Calculations on the neutral Fe vacancy (site 6 of 6) in MnFe14Ge (Cmmm, #65) (simulation box of 32 atoms) with DFT-r2SCAN (remark: doubtful: the result may have an error that comes from the set-up or the analysis) yield a mean radial displacement of the defect's first coordination shell (positive outward) of -0.052 Å.

With PET-OMat-S (machine-learned potential), we obtain for a Cu substitutional on Mn in V6MnIn (Pm-3, #200) (1 of 4 replaced) a ΔE_sub of 0.5 eV.

With DSH, we obtain for Ge substituting for Si in ilmenite-type ZnSiO3 (R-3) (7.14% Ge) a computed largest E_g near the Fermi energy of 7.346 eV and a computed E_gap (HOMO-LUMO) of 7.346 eV.

Calculations on the (010) surface plane of Sc3SbSe2 (C2/c, #15) (t_film = 5.9 Å) with DFT-PBEsol yield a surface energy γ of 1.0 J m-2.

Calculations on the neutral Se vacancy (site 3 of 3) in a sheet of HfSnSSe3 (simulation box of 24 atoms) with MS1 (remark: doubtful) yield an electron affinity of 5.1 eV.

Calculations on MoAl (P4/nmm, #129) with PBEsol+DMFT yield a computed energy band gap of 0.0 eV.

With DFT-HSE06, we obtain for the (100) surface of Sc3Pd2 (P4/mbm) (3.6 Å film) a computed energy band gap of 0.0 eV.

Calculations on the (100) surface plane of CsCuCoS2 (I-4m2, #119) (t_film = 3.8 Å) with DFT-PBEsol yield a surface energy γ of 0.4 J m-2.

With DFT-PBEsol, we obtain for a Lu substitutional on Y in Y2Pt3CuGa4 (C222, #21) (1 of 6 replaced) an electronic density of states near the Fermi level (within about 0.4 eV) of 0.516 states/eV per atom.

With DFT-r2SCAN, we obtain for the (100) surface plane of Ba2UCuO6 (I4/m, #87) (t_film = 8.5 Å) a net magnetic moment μ of 0.1 μB per atom.

With DFT-r2SCAN, we obtain for HfZrNb2Sn2 (Fmm2, #42) a bulk modulus of 133 GPa.

Calculations on GdLa2O3 (P-3m1) with DFT-PBEsol yield an elastic stiffness coefficient c13 of 108.9 GPa, an elastic stiffness coefficient c33 of 211.7 GPa, an elastic stiffness coefficient c44 of 97.49 GPa, a maximum local spin moment of 6.771 μ_B, a polycrystalline Poisson's ratio ν (Hill average) of 0.270 and an isotropic aggregate V_P of 5.366 km/s.

Calculations on a (0001) film of Au2In3 (about 13 Å thick, with Cu for the outermost In) with DFT-r2SCAN yield a computed energy band gap of 0.0 eV.

Calculations on the neutral F vacancy (4-fold site) in KGeF3 (P2_1/m, #11) (simulation box of 30 atoms) with DFT-r2SCAN yield a total spin magnetic moment of the cell of 0.999 μ_B and a maximum local spin moment of 0.276 μ_B.

Calculations on Cu substituting for Ag in Ti2AgAl3 (C2/m) (1 in 6) with DFT-r2SCAN yield a cell parameter a of 3.941 Å, a lattice constant b of 12.37 Å, a c-axis lattice parameter of 3.909 Å, an average distance from the dopant site to its 12 nearest neighbors of 2.788 Å and a relative variation of the volume per atom of -1.025 %.

With DFT-r2SCAN, we obtain for MnAu3 (I4/mmm) (remark: without LO-TO splitting) a highest phonon wavenumber at q = 0 (without LO–TO splitting) of 161 cm⁻¹.

Calculations on a Ba substitutional on Mg (6-fold site) in Mg3Nb6O11 (P-3m1, #164) (1 of 6 replaced) with DFT-PBEsol yield a ΔE_sub of 2.5 eV.

Calculations on a neutral Al interstitial in CaPtAuAl2 (P4/nmm) (30-atom cell, from the pure elements) with OFR2 (remark: doubtful: it includes the strain energy of another functional's geometry) yield an E_form of 0.9 eV.

Calculations on the (11-20) surface of LiBeAs (P63mc) (5.8 Å film) with DFT-HSE06 yield a surface energy γ of 0.9 J m-2.

Calculations on AgNiTe2 (R-3m, #166) with r2SCAN+rVV10 yield an electronic density of states near the Fermi level (within about 0.4 eV) of 0.535 states/eV per atom.

Calculations on a Se substitutional on P in Cr6AlP (Pm-3, #200) (1 of 4 replaced) with DFT-r2SCAN yield a cell parameter a of 4.508 Å, an average distance from the dopant site to its 12 nearest neighbors of 2.551 Å and a relative variation of the volume per atom of 1.033 %.

Calculations on the (001) surface of MnSi2 (I4/mmm) (14.6 Å film) with PBEsol+DMFT yield a max. long-lived d moment (PM state) of 0.875 μ_B, a maximum instantaneous local moment of a d shell of 2.002 μ_B and an effective mass enhancement of 2.523.

Calculations on Mg5Pd4Ni (P4/mmm, #123) with DFT-r2SCAN yield an E_f of -0.6 eV per atom.

With BEEF-vdW, we obtain for Y5PtTe4 (I4/mmm, #139) (remark: doubtful: it includes the strain energy of another functional's geometry) an E_f of -1.3 eV per atom.